r2SCAN run on B2 NiMn in Pm-3m finished: magnetic moment = 2.39 μB/atom
PBEsol run on tetragonal CoCu₂Al in P4mm finished: magnetic moment = 0.05 μB/atom
PBE run on monoclinic Ti₃VO₈ in C2/m finished: magnetic moment = 0.08 μB/atom
PBEsol run on PtNiCo3 in P3m1 finished: magnetic moment = 1.26 μB/atom
LDA run on Pt5Ni3 in Cmm2, -1% biaxial strain in the (100) plane finished: magnetic moment = 0.37 μB/atom
LDA (VWN) run on trigonal RhPt₂Ni in P3m1, constrained to the RhCo₂Ni lattice finished: magnetic moment = 0.00 μB/atom
PBEsol run on rhombohedral chromium trifluoride (CrF₃) in R3̄c, biaxially strained by +1.2% in the (0001) plane finished: magnetic moment = 0.75 μB/atom
PBEsol run on NiCoAl in F-43m finished: magnetic moment = 0.36 μB/atom
MS2 run on monoclinic PtRu₂CoSi₄ in Pm finished: magnetic moment = 0.03 μB/atom
PBEsol run on cubic manganese(II) telluride (MnTe) in Fm3̄m (remark: not the ground state) finished: magnetic moment = 2.11 μB/atom
PBE run on rhombohedral Ca₂LaRuO₆ in R3̄, constrained to the Sr₂LaRuO₆ lattice finished: magnetic moment = 0.30 μB/atom
LDA run on rhombohedral chromium(III) bromide (CrBr₃) in R3̄ finished: magnetic moment = 0.75 μB/atom [measured: saturation moment per atom = 0.75 μB (BiI3 type, saturation magnetization, easy axis c)]